Computed values

Cu$_{7}$AgO$_{4}$ (C2/m, no. 12) by hybrid DFT (HSE06) (remark: doubtful: the cell and its end members may not have kept one structure) => energy of mixing from Cu2O and Ag2O in the Cmcm structure -1.265 meV/atom